{"compound": "polar orthorhombic (Pca21) ZrO2 with La on 6.25% of the cation sites, compensating vacancies on 1.56% of the O sites and uncompensated vacancies on 1.56% of the O sites", "system": "stress-free, one quasi-random Zr30La2O62 cell", "method": "DFT (PBEsol)", "remark": "not checked against measurements; the gap is narrow, which makes responses unsure", "Hill average of the bulk modulus, KH [GPa]": 191, "Hill-averaged shear modulus [GPa]": 92}